First-principles data

| formula | space group | system | method | remark | result |
|---|---|---|---|---|---|
| BeMg3S3Se | R3m | - | PBEsol | - | ΔHf -1.19 eV/atom |
| Au3SF2 | Immm | - | r²SCAN+D3(BJ)-ATM | - | volume 16.8 A^3/atom |
| tantalum molybdenum nitride Ta2MoN3 | R32 | +1% uniaxial strain along [0001] | PET-MAD-S 1.6 (machine-learned potential) | - | volume 10.6 A^3/atom |
| face-centered cubic aluminum | - | - | HSE06 | - | near-Fermi-level density of states (DOS, window half-width ≈ 0.2 eV) 0.351 states/eV per atom; Fermi-surface average of vF 15.91 10⁵ m/s |
| W-Nb-Mo compound W8NbMo | P-1 | -1.5% biaxial strain in the (001) plane | HSE06 | doubtful | near-Fermi-level density of states (DOS, window half-width ≈ 0.2 eV) 0.340 states/eV per atom |
| Ti-Hf-Au compound TiHfAu | P4/nmm | - | SCAN | - | ΔHf -0.37 eV/atom |
| copper aluminum gallium oxide CuAl4GaO8 | R3m | - | LDA | - | electron effective mass m* 0.35 m_e |
| V-Ni-Zn compound VNi2Zn | P4/mmm | - | r2SCAN | - | density 8.379 g/cm^3; avg. NN distance rNN 2.525 Å; unit-cell edge length a 2.562 Å; lattice constant c 7.054 Å; avg. NN distance at the Ni site (14 neighbors) 2.681 Å |
| Ti-W-Al compound Ti2WAl | P4/mmm | - | PET-OMAD-S (machine-learned potential) | - | modulus of rigidity (Hill average) 58.98 GPa; Hill Young's modulus EH 154.9 GPa; C11 199.6 GPa; C12 127.9 GPa; C13 99.34 GPa; C33 194.6 GPa |
| AlGa2Ir2Ti3Zn | Amm2 | - | SevenNet-0 (machine-learned potential) | without LO-TO splitting | highest phonon wavenumber at q = 0 (without LO–TO splitting) 278 cm-1 |
| Ga2Al2NP3 | C2 | - | PET-OMAD-S (machine-learned potential) | - | volume 17.4 A^3/atom |
| V-Pd-Au compound VPd2Au | P4/mmm | +1.5% uniaxial strain along [100], other dimensions held | PBEsol | without LO-TO splitting | highest phonon wavenumber at q = 0 (without LO–TO splitting) 270 cm-1 |
| magnesium indium aluminum selenide MgInAlSe4 | I-4 | - | r2SCAN | without LO-TO splitting | highest phonon wavenumber at q = 0 (without LO–TO splitting) 366 cm-1 |
| titanium nitride Ti3N | Cmmm | - | PBEsol | - | resistivity ρ at 300 K 29.2 μΩ-cm |
| lanthanum platinum gallium germanide LaPt2GaGe | I4mm | - | LDA | - | near-Fermi-level density of states (DOS, window half-width ≈ 0.2 eV) 0.770 states/eV per atom |
| sodium copper zirconium oxide Na2Cu2ZrO4 | C2/m | - | PBEsol | without LO-TO splitting | highest phonon wavenumber at q = 0 (without LO–TO splitting) 728 cm-1 |